Calculated properties

formula	space group	case	theory	result
NbTi2InB	P4/mmm	-	AM05	formation enthalpy -0.32 eV per atom
anatase TiO2	I41/amd	+1.6% biaxial strain in the (001) plane, other dimensions held	GGA-PBEsol	strain-induced change in total energy 8.233 meV/atom; average of the two in-plane principal stresses (tension taken as positive) 7.421 GPa